Task: estimate the r2SCAN+rVV10 result for a •Si≡O_3 centre near the polar-face 4H-SiC/SiO2 interface (4.6 Å into the amorphous SiO2 from interface 1, the Si face, (0001), of 4H-SiC against SiO2, total charge 0, reaction: Si-Cl + H2O → Si-OH + HCl) (remark: one path at one site in one model; an end point may not be fully relaxed; a higher saddle may be missing; not checked against measurements).
Answer: energy of the transition state relative to the neutral passivated site alone and H2O in the gas 0.85 eV

Q: What does r2SCAN+rVV10 give for a near-interface Si dangling bond with three O back-bonds at SiO2/Si-strained Si0.75Ge0.25(001) (3.6 Å into the amorphous SiO2 from interface 2, total charge 0, reaction: Si-Cl + H2O → Si-OH + HCl) (remark: one path at one site in one model; not checked against measurements)?
A: The energy of the transition state relative to the neutral passivated site alone and H2O in the gas is 0.79 eV and the energy of the final state relative to the neutral passivated site alone and H2O in the gas is -0.52 eV.

Task: estimate the HSE06 result for a Si dangling bond (backed by one Ge, one O and one Si) near the interface of HfO2/SiO2 on Si0.75Ge0.25(001) strained to Si (0.6 Å into the Si0.75Ge0.25 from interface 1, the upper (001) face of Si0.75Ge0.25 against SiO2, total charge 0, reaction: Si-H + H2O → Si-OH + H2) (remark: one path at one site in one model; not checked against measurements).
Answer: energy of the transition state relative to the neutral passivated site alone and H2O in the gas 1.93 eV